Simulation summary

interstitial-type H defect near the boundary of non-crystalline La2O3 on non-crystalline HfO2, amorphous HfO2 layer, 5.2 Å away from interface 1, bonded to 1 oxygen when the charge is +1 and to 3 hafnium when it is -1
functional: HSE06
remark: one site in one model
net spin moment (charge state +1): 0.00 μB
length of the H atom's shortest bond, to O (charge state +1): 0.966 Å
intrinsic atomic orbital (IAO) charge of the H atom (charge state +1): 0.36 e